DFT results

RhSi (space group #62), substitutional copper on the rhodium site / LAK + defect scattering theory (remark: not checked against measurements; only the initial slope, as a whole at.% may add far less) / average residual resistivity per at.% over crystal directions, dilute limit: 93.6 μΩ cm per at.%
amorphous InGaZnO4 (cooled at 3 K/ps), Ga atom (bonded to 5 O; 3.86 Å from the defect) at interstitial H (charge +1; as a hydroxyl; nearest metals Ga at 2.5 Å, Ga at 2.5 Å, In at 2.7 Å, In at 2.7 Å and In at 3.0 Å) / HSE06 on r2SCAN geometries (remark: such values missed their lab check; a learned potential made the glass) / ⁷¹Ga quadrupolar coupling constant C_Q: -20.7 MHz
Cu(CF3C(O)CC(CF3)O)(hfac) adsorbed on Cu(111), hfac: hexafluoroacetylacetonate / optB88-vdW//rev-vdW-DF2 (remark: the same calculation in rev-vdW-DF2 missed its lab check) / energy of formation from Cu(s), H2O(g), CH4(g), HF(g) and H2(g): 18.52 eV
HBr-treated Al2O3(0001) (alpha phase, bare before treatment, 10.2 molecules adsorbed per nm²), 1.37 nm² cell / r2SCAN+rVV10 (remark: a rebuilt layer, which a real surface needn't reach) / mean net atomic charge (Bader) of added Br with 1 Al neighbours: -0.77 e / d_Br-Al (avg.), added Br bound to 1 Al: 2.340 Å
fluorinated wurtzite ZnO (10-10) surface with an F coverage of 11.9 nm⁻², ligand transfer F* + AlCl3 → Cl* + AlFCl2, which hands Cl to a top Zn atom (originally bonded to 4 F and 1 O), 1.34 nm² cell / HSE06-D3(BJ)//r2SCAN+rVV10 (remark: not checked against measurements; a ligand has nearly transferred in the adsorbed state; the surface is metastable, as it has a lower form) / energy of adsorption before the reaction step (negative if bound): -2.08 eV
amorphous GaZnO_x (Ga/Zn = 1/2), Zn atom (bonded to 5 O; 2.71 Å from the defect) at interstitial H (charge -1; as a hydroxyl; nearest metals Zn at 2.4 Å, Ga at 2.4 Å, Zn at 2.4 Å, Zn at 2.7 Å and Zn at 2.7 Å) / HSE06 on r2SCAN geometries (remark: such values missed their lab check; a learned potential made the glass; metals trap two of the electrons, and in HSE06 such forms are almost never as stable as charge +1) / ⁶⁷Zn NQCC (C_Q): 24.6 MHz
non-crystalline In–Ga–Zn oxide with [In]:[Ga]:[Zn] = 10:1:1, O atom (bonded to 3 In and 1 Ga; to 3 In without the defect; 2.63 Å from the defect) at interstitial H (charge -1; as H on metal; nearest metals In at 1.8 Å, In at 2.1 Å, In at 2.8 Å, In at 2.8 Å and In at 2.8 Å) / DFT-r2SCAN (remark: not checked against measurements; a learned potential made the glass; usually not the lowest form at this charge; without the cell's charged background, about 0.2 eV higher per unit of positive charge; with the core hole its sign may differ) / initial-state O 1s core-level binding energy shift relative to the O average in the defect-free film: -0.45 eV / initial-state oxygen 1s core-electron binding energy minus that of the same atom without the defect: -0.30 eV
Ti(cyclo[CCHCHCHCH])(CH3)2Cp adsorbed on Si-terminated C49-TiSi2(021) (axes a < c < b) / optB88-vdW//rev-vdW-DF2 (remark: the same calculation in rev-vdW-DF2 missed its lab check) / ΔEf (vs. Ti(s), CH4(g), H2(g)): 10.21 eV
Ag2Te2O7 (space group #74), r2SCAN structure, axes a < c < b / r2SCAN + Boltzmann transport with a constant mean free path (remark: this method missed its lab check; its Fermi surface is small, so slight doping could change this greatly; it has a gap, or nearly one, in some functional, so may be no metal; so anisotropic that a polycrystal's value can lie far from the mean) / apparent charge-carrier density from the modulus of the mean Hall constant at 295 K: 0.0663 ×10²² cm⁻³ / carrier Hall mobility normalised to a mean free path of 1 nm at 295 K: 3.34 cm²/Vs
Al,Sc-codoped polar orthorhombic (Pca2_1) Hf0.5Zr0.5O2 with Al on 6.25% and Sc on 6.25% of the cation sites and compensating vacancies on 3.12% of the O sites, stress-free, one quasi-random Hf14Zr14Al2Sc2O62 cell / DFT (LDA) (remark: not checked against measurements; a more distorted form of the stress-free polar phase is lower) / average ion-clamped dielectric constant ε∞: 5.19
MgO (space group Fm-3m), Ge on Mg's site, neutral, 1e20 defects/cm³ / r2SCAN + T-matrix and Boltzmann transport (remark: this method missed its lab check) / phonon thermal conductivity at 300 K with the defect's mass mismatch but unchanged force constants: 45.3 W/(m K) / phonon thermal conductivity at 300 K with defect-induced force-constant changes but no mass difference: 45.5 W/(m K)
the gas-phase reaction InCl2(NHEt) → InHCl2 + HN=CHMe / CCSD(T)//PBE0-D3(BJ) (remark: not checked against measurements) / ΔH‡_298K for a single step: 149.5 kJ/mol